{"formula": "amorphous phase of InGaZnO₄ (270 K/ps quench)", "case": "Zn atom (bonded to 4 O at 1.91 to 2.03 Å), pristine structure from quench run 7", "xc": "LAK on r2SCAN geometries", "remark": "such values missed their lab check; a learned potential made the glass", "nuclear quadrupole coupling constant C_Q of ⁶⁷Zn [MHz]": 18.5}
{"formula": "P42/nmc-phase HfO₂ whose cation sites are 12.5% Al and whose O sites are 3.12% vacant, the vacancies compensating the dopant", "case": "stress-free, Hf₂₈Al₄O₆₂ SQS supercell, one configuration", "xc": "DFT-r2SCAN", "remark": "the same calculation in r2SCAN+rVV10 missed its lab check; the tetragonal cell is distorted, and is tetragonal only on average", "average clamped static dielectric constant": 29.6, "smallest eigenvalue of the static ε_r tensor at zero strain change": 18.1, "middle principal static relative permittivity at fixed strain": 28.7, "largest eigenvalue of the static dielectric tensor at fixed strain": 42.1}
{"formula": "cation-codoped polar orthorhombic ZrO₂ containing Ga (12.5% of cation sites) and Ta (12.5% of cation sites)", "case": "fully relaxed (zero stress), one Zr₂₄Ga₄Ta₄O₆₄ SQS realization, single ferroelectric domain, Voigt axes 1 ∥ long lattice vector and 3 ∥ P counted from fluorite", "xc": "DFT (LDA)", "remark": "not checked against measurements; linear only in small strains; functionals disagree widely", "piezoelectric coefficient d33 [pm/V]": -2.9, "film piezoelectric modulus d33,f under substrate clamping, along c [pm/V]": -5.72}
{"formula": "third intermediate in the aqueous cleavage of the Si-O bond of SiF3-OB(OH)2 (a cluster model of borosilicate glass) by F⁻", "case": "3 further explicit waters, etchant at 1 mol/L, associative path; at this point: adduct", "xc": "ωB97M-V/SMD//B3LYP-D4", "Wiberg bond index of the Si–O bond to the leaving group": 0.30, "IAO charge on the central Si atom [e]": 1.99, "IAO atomic charge on the departing O atom [e]": -0.70}
{"formula": "thiophene adsorbed on β-Si3N4(0001) with 6.0 NH2 and 6.0 NH per nm²", "case": "adsorbed without dissociation, 0.67/nm²", "xc": "ωB97M-V//r2SCAN+rVV10", "remark": "not checked against measurements", "adsorbate binding energy E_b (more negative = stronger binding) [eV]": -0.44}
{"formula": "Cl-terminated Si(001)-2×1 (except at the reaction site)", "case": "reaction C2H4(g) → C2H4* (addition to dangling bonds; one C atom bonds to each site) at the two atoms of one dimer (bare Si and bare Si), periodic cell with a 2.36 nm² cross section", "xc": "HSE06-D3(BJ)//r2SCAN+rVV10", "remark": "r2SCAN+rVV10 missed its lab check on barriers", "activation energy E_a measured from the adsorbed state [eV]": 0.06, "transition-state energy relative to the separated reactants [eV]": -0.96, "activation barrier for the reverse reaction [eV]": 1.72}
{"formula": "nickel monoaluminide", "sg": "Pm-3m, no. 221", "case": "(110)[001] shear at a constant hydrostatic pressure of 8 GPa, other stress components relaxed, stress and strain relative to the hydrostatic state", "xc": "DFT-PBEsol", "remark": "not checked against measurements; in r2SCAN an instability sets in before the peak", "τ_ideal (true shear stress, first peak) [GPa]": 19.9, "engineering shear strain at peak shear stress [%]": 24.5}
{"formula": "clean Ir(111) surface after uptake of 3.9 N atoms/nm²", "case": "reaction NH3(g) → N(surface) + 3/2 H2(g), lateral cell area of 0.76 nm²", "xc": "RPBE//r2SCAN+rVV10", "remark": "r2SCAN+rVV10 missed its lab check", "average reaction energy from zero to this coverage [eV]": 1.06}
{"formula": "SiH(NMe2)3 adsorbed on hydroxylated anatase TiO2(001), with 4.7 terminal OH per nm²", "case": "coverage 0.78 per nm², reacted: its Si on 1 O, rearranged, and in the adsorbate 1 Si-H bond opened and 1 N-H bond formed, and in the surface 1 O-H bond opened and 1 O-H bond formed", "xc": "rev-vdW-DF2//r2SCAN+rVV10", "remark": "not checked against measurements; electrons probably enter the slab's conduction band, so it's sensitive to the cell and method; the real surface's reconstruction is left out; other products may be lower", "ΔE_ads, reactive, from the gas phase (exothermic < 0) [eV]": -1.31}
{"formula": "gaseous LaBr", "case": "name: lanthanum monobromide", "xc": "ωB97M-V//ωB97X-D3(BJ)", "remark": "not checked against measurements; a ground state's spin is unsure; spin-contaminated", "adiabatic IP [eV]": 5.62, "vertical first electron affinity [eV]": 0.85, "adiabatic electron affinity E_ea [eV]": 0.94}
{"formula": "gaseous MeCHO", "case": "name: acetaldehyde", "xc": "ωB97M-V//ωB97X-D3(BJ)", "O(2p) character of the hole left by vertical ionisation [%]": 72, "H(1s) character of the hole left by vertical ionisation [%]": 13, "C(2p) character of the hole left by vertical ionisation [%]": 12, "rms radius of the hole orbital for vertical ionization [angstrom]": 1.3}
{"formula": "isolated slab with 8 metal-atom layers built from bulk P42/nmc HfO₂ in the (110) orientation", "case": "Miller indices refer to a 3.6 × 3.6 × 5.2 Å cell, 2 O per 26 Å² cell on each surface replaced by 2 F each", "xc": "r2SCAN on r2SCAN+rVV10 geometries", "remark": "not checked against measurements", "E_rel of the parent crystal (reference: bulk monoclinic P21/c) [meV per cation]": 147.5}
{"formula": "TiGeSb", "sg": "P4/nmm, no. 129", "case": "r2SCAN-optimized geometry", "xc": "HSE06 + Boltzmann transport with a constant mean free path", "remark": "not checked against measurements", "orbital MR (B ⊥ I, Bλ = 100 T nm, three-axis average) [%]": 1.0, "orbital MR (B ⊥ I, Bλ = 1000 T nm, three-axis average) [%]": 38, "longitudinal orbital MR (three-axis average, field × mean free path = 100 T nm) [%]": 0.48, "longitudinal orbital MR (three-axis average, field × mean free path = 1000 T nm) [%]": 14}
{"formula": "Si-N cleavage reaction in silicon nitride wet etching by aqueous HF₂⁻ (model cluster Si(NHSiH₃)(OH)₂-NHSiH₃)", "case": "3 additional explicit water molecules, 1 M etchant, associative mechanism", "xc": "LC-ωPBE-D3(BJ)/SMD//B3LYP-D4", "remark": "this method missed its lab check; the change with temperature is unreliable; ωB97M-V's Si-N barriers are far below those from measured etch rates", "log10 of the pseudo-first-order Eyring rate constant per bond in s⁻¹ at 80 °C and 1 mol/L etchant": 2.4}
{"formula": "perovskite-type CdTiO₃", "case": "stress-free, space group Pna21, pseudocubic axes a ≤ b ≤ c", "xc": "r2SCAN+rVV10", "length of lattice vector a [angstrom]": 3.785, "b-axis lattice constant [angstrom]": 3.785, "cell length c [angstrom]": 3.814, "cell volume per formula unit [Å^3]": 54.62}
{"formula": "a vacancy of N at the 180° domain wall on (10-10) in wurtzite AlN", "case": "the zigzag inversion boundary IDB*, charge +1, one defect per 93 Å² of wall", "xc": "HSE06 on r2SCAN+rVV10 geometries", "remark": "not checked against measurements; uncorrected for its images' field, which can attract the wall", "trapping energy of the defect at the domain wall, positive if attractive [eV]": 0.212, "energy difference between the two domains (absolute value) [eV]": 0.000}
{"formula": "Al₃Y", "sg": "P6₃/mmc, no. 194", "case": "Al self-interstitial (Alᵢ), most stable open-site configuration found, dumbbells excluded", "xc": "RPBE + dilute-defect thermodynamics", "remark": "not checked against measurements", "apparent defect formation energy at 300 °C, stoichiometric composition [eV]": 3.05, "effective defect formation energy E_f,eff from the local Arrhenius slope of concentration at 300 °C, off-stoichiometric with 0.2 at.% excess Al [eV]": 2.69, "effective defect formation energy E_f,eff from the local Arrhenius slope of concentration at 300 °C, off-stoichiometric with 0.2 at.% excess Y [eV]": 3.70}
{"formula": "a single Cu adatom on Cu(100) with Zn in a quarter of its top layer", "xc": "DFT-PBEsol", "remark": "the same calculation in r2SCAN+rVV10 missed its lab check on metal adatoms; the added element's arrangement is assumed", "E_ads (vs. isolated atom, negative = bound) [eV]": -3.298}
{"formula": "reaction GeH₄(g) → GeH₃(g) + H(g)", "xc": "ωB97M-V//ωB97X-D3(BJ)", "remark": "not checked against measurements", "bond strength (BDE, 0 K) [eV]": 3.56}
{"formula": "amorphous SiBCN with 8 at.% H (Si₂₈B₂₄N₅₄C₈H₁₀ model)", "case": "reaction Si-C + NH3 → Si-NH2 + H-C of one molecule with one Si-C bond, single typical site: bond length 1.82 Å, Si under attack with 3 N and 1 C neighbors, departing C with 2 B and 2 Si neighbors and angles to the bond of 104°, 111° and 119°", "xc": "transition-state theory on r2SCAN+rVV10", "remark": "not checked against measurements; the glass is a bond-switching model; other bonds change too; this glass's gap and easiest reactions may be those of defects; no tunnelling or back reaction", "base-10 logarithm of the unimolecular rate constant in s⁻¹ for reaction of the pre-reactive complex at 400 °C": 9.6, "log10 of the reaction rate per bond in s⁻¹ at 400 °C, in equilibrium with the gas at 1 bar": -63.6, "base-10 logarithm of the unimolecular rate constant in s⁻¹ for reaction of the pre-reactive complex at 900 °C": 11.3, "log10 of the reaction rate per bond in s⁻¹ at 900 °C, in equilibrium with the gas at 1 bar": -34.7}
{"formula": "strontium-doped HfO₂ in the polar Pca2_1 phase, Sr on 6.25% of cation sites with compensating V_O on 3.12% of O sites", "case": "mechanically free, single SQS configuration Hf₃₀Sr₂O₆₂, uniform polarization flip, spacer layers turn polar and polar layers turn into spacers", "xc": "DFT-r2SCAN", "remark": "not checked against measurements", "polarization switching barrier [meV per formula unit]": 65.6, "ΔE(reversed − initial), same dopant site occupancy [meV per formula unit]": 52.6, "c-axis spontaneous polarization, half the polarization change on switching [μC/cm²]": 41.1}
{"formula": "gaseous Nb(NtBu)(OH)2", "case": "name: (tert-butylimido)dihydroxoniobium", "xc": "binary-encounter-Bethe (BEB) theory on Hartree-Fock orbitals with an ωB97M-V threshold", "remark": "not checked against measurements; Hartree-Fock's electronic state may differ from DFT's", "ionization rate constant K_iz for Maxwellian electrons at T_e = 2 eV [m³/s]": 6.6e-16, "ionization rate constant K_iz for Maxwellian electrons at T_e = 3 eV [m³/s]": 4.3e-15, "ionization rate constant K_iz for Maxwellian electrons at T_e = 5 eV [m³/s]": 2.6e-14, "ionization rate constant K_iz for Maxwellian electrons at T_e = 10 eV [m³/s]": 1.3e-13}
{"formula": "gaseous SeMe(CF3)⁺", "case": "doublet, cation of: methyl(trifluoromethyl)selenium", "xc": "ωB97X-D3(BJ)", "zero-point energy E_ZP [eV]": 1.406}
{"formula": "ligand substitution [Co(H₂O)₆]²⁺ + S₂O₃²⁻ ⇄ [Co(S₂O₃)(H₂O)₅]⁰ + H₂O in aqueous medium", "case": "ligand, in any protonation state: thiosulfate", "xc": "LC-ωPBE-D3(BJ)/SMD//B3LYP-D4 with no outer waters", "remark": "the same calculation in ωB97M-V/SMD missed its lab check; the method's mean absolute error on like measurements is 8.8 log units", "lg K for complex formation at 25 °C": 12.4}